optB88-vdW//rev-vdW-DF2 run on cyclo[C(CCH2)CHCH(O)CHCH]* + * → cyclo[C(CCH)CHCH(O)CHCH]* + H* over Ru(10-11) (remark: the same calculation in rev-vdW-DF2 missed its lab check) finished: activation barrier from the adsorbed reactant = 0.44 eV